Simulation summary

r2SCAN gives the (100) surface of Sc2PdAl8 (P4/mmm) a γ_surf of 1.45 J/m^2.

r2SCAN predicts that the (20-1) surface of Zr5N2 (zirconium nitride) (C2/c, no. 15) has a non-dissociative H2O adsorption energy with the r2SCAN functional of -1.06 eV.